## WC in P-6m2, WC-type, (10-10)[0001] shear, other stress components relaxed
RPBE results
remark: the same calculation in r2SCAN missed its lab check
ideal shear strength (first peak of the true stress): 31.1 GPa

## BeTe in F-43m, (111)[-1-12] shear loading, all other σij = 0
RPBE results
remark: the same calculation in r2SCAN missed its lab check
ideal shear strength (first peak of the true stress): 9.69 GPa